{"formula": "Ge", "sg": "Fd-3m", "case": "ordered alloy with silicon at a site fraction x = 1/16 on the germanium sublattice, neutral Ge15Si supercell, space group R3m, uniaxial tension along [111], all other stress components relaxed", "xc": "r2SCAN", "remark": "not checked against measurements; earlier instabilities weren't tested", "tensile σ_ideal (first true-stress peak) [GPa]": 15.0, "engineering strain corresponding to the ideal tensile strength [%]": 17.5, "change in ideal tensile strength relative to the pure host [%]": 3.0}
{"formula": "Mo2C", "sg": "Pbcn", "case": "uniaxial tension along [010] in the ζ-Fe2N-type cell (a < c < b), remaining stress components fully relaxed", "xc": "r2SCAN", "remark": "this method missed its lab check; the functionals may not fail in the same way; in r2SCAN an instability sets in before the peak", "tensile σ_ideal (first true-stress peak) [GPa]": 35.5, "σ_ideal/E": 0.092}